CsNa2Bi (Pmmn), at 1.5 GPa / PBEsol / volume 31.1 Å³ per atom
Na$_2$AcLuSe$_4$ (P2/m, No. 10) / mTASK / mean electron effective mass 0.54 electron masses
V$_2$Al$_3$ (C2/m, No. 12) / PBEsol+DMFT / largest lasting moment of a d shell in the paramagnet 0.214 μB / largest instantaneous moment of a d shell 1.899 μB / mass enhancement of the quasiparticles 1.274
InAl$_3$N$_3$As (P3m1, No. 156) / LDA / volume 13.9 Å³ per atom
MgZn$_4$O$_5$ (I4/m, No. 87) / PBEsol (remark: doubtful) / hole mass (harmonic mean over directions) 0.952 m_e
Cd$_8$SeTe$_7$ (P$\bar{4}$m2, No. 115) / PBEsol / bulk modulus 42 GPa
Co$_2$FeSn (P4/mmm, No. 123) / HSE06 / calculated band gap 0.00 eV
MnOsAl (P4/nmm, No. 129), ε_[100] = -1%, uniaxial / r2SCAN / density of states within about 0.2 eV of the Fermi level 0.810 states/eV per atom / energy relative to the unstrained cell 1.062 meV/atom / uniaxial stress, positive in tension -2.916 GPa
Na2LiRhH6 (P-3m1), -0.8% biaxial strain in the (0001) plane / r2SCAN / energy relative to the unstrained cell 0.305 meV/atom / mean in-plane stress, positive in tension -0.523 GPa
ZrAl$_7$ (Fm$\bar{3}$m, No. 225) / PET-MAD-S 1.6 (machine-learned potential) / bulk modulus 83 GPa
MoW$_2$Ru$_3$Ni$_6$ (C2/m, No. 12) / r2SCAN / density of states within about 0.4 eV of the Fermi level 0.768 states/eV per atom / highest zone-centre vibration of the computed cell 256.0 cm⁻¹ / energy of mixing from WRuNi2 and MoRuNi2 in the P4/mmm structure -0.894 meV/atom
Mg$_2$ZnNi (P4/mmm, No. 123) / PBEsol+DMFT / largest lasting moment of a d shell in the paramagnet 0.059 μB / largest instantaneous moment of a d shell 0.852 μB / mass enhancement of the quasiparticles 1.153